Formula; Symmetry; Theory; Log moment slope with log volume; Hydrostatic bulk modulus [GPa]
Ta5FeRu6; Immm; r2SCAN meta-GGA; 1.46; 259
Cr₂ZrTaO₈ (chromium zirconium tantalum oxide); Cmmm; r²SCAN+U; 0.68; 225